DFT results

formula  system  functional  remark  Hf-177 isotropic HFCC [MHz]  ¹⁷⁷Hf dipolar HFC A_dip (A∥ = A_iso + 2A_dip) [MHz]
m-HfO2  In_Hf-N_O complex, charge +1, spin 1/2, on the O site with 3 Hf at a mean 2.08 Å, about C1 symmetry, nucleus: Hf with 7 O at 2.03 to 2.24 Å, 3.08 Å from the atom with the most spin  PBEsol on HSE06 geometries  the isotropic part lacks core polarization  27.8  3.08